Crystal & Symmetry & Theory & Result \\
\hline
K2SnO3 & Pnma & DFT (r2SCAN) & calculated smallest direct gap 2.91 eV; calculated band gap including spin-orbit coupling 2.91 eV \\
SrCaMgSbP & Cmc2$_{1}$ & r2SCAN+rVV10 & rms displacement u$_{rms}$ of P along [100] at T = 298 K 0.084 Å; rms displacement of P along the b axis at 298 K 0.099 Å; r.m.s. amplitude of thermal vibration of P along the c-axis at T = 298 K 0.114 Å \\
Cu$_{6}$TaVSe$_{8}$ & P$\bar{4}$m2 & DFT (r2SCAN) & strongest infrared line wavenumber 279 cm-1; absolute infrared intensity of the most intense band 132 km/mol; sum of infrared (IR) band intensities 408 km/mol; highest polar longitudinal optical phonon frequency 354 cm-1 \\
SrCa$_{5}$P$_{4}$ & C2/m & hybrid DFT (HSE06) & clamped-ion dielectric permittivity ε(∞) 6.61; refraction index 2.57; double refraction 0.069; reflectance R (hν < E$_{g}$) 0.194; electronic polarisability 42.3 Å³ per formula unit \\